Calculated properties

a (10-17)-oriented BaB2O4 surface [R-3] was studied in DFT (r2SCAN), where its surface energy equals 0.48 J/m².
Within DFT (r2SCAN), CaNi2Al3 [P6/mmm] is found to have a net magnetic moment of 0.00 μB per atom.
YRh2P2 [I4/mmm] was studied in DFT (r2SCAN), where its net magnetic moment equals 0.00 μB per atom.
Within DFT (r2SCAN), a (01-15)-oriented BeGaAsTe surface [R3m] (remark: may be polar) is found to have a surface energy of 0.80 J/m².
Within r2SCAN+U, Na4Mn11O24 [P1] is found to have a largest atomic moment of 2.59 μB, a magnetisation of 0.24 T and a lead of parallel spins over the best other order of -6 meV per magnetic atom.
V6WSe10S4 [R3] was studied in r2SCAN+rVV10, where its bulk modulus equals 44 GPa.
Pb2TiOF6 [P1] was studied in DFT (r2SCAN), where its formation energy equals -2.97 eV per atom.
Within DFT (r2SCAN), Nb2PSe2 [P63/mmc] is found to have a volume of 19.8 Å³ per atom.